O-precovered Ru(10-15) (8.9 × 10¹⁴ O cm⁻²): O2* → 2 O*, A = 1.35 nm² by optB88-vdW//rev-vdW-DF2 (remark: not checked against measurements; the layer rearranges into a higher form than its reference, and a lower one may exist; the search may have missed a lower arrangement of the layer) -> ΔE_rxn (species adsorbed separately) -1.96 eV
CHNH2(a) → CNH2(a) + H(a) on the Mo(111) facet by RPBE//rev-vdW-DF2 (remark: not checked against measurements) -> ΔE_rxn (species adsorbed separately) -0.53 eV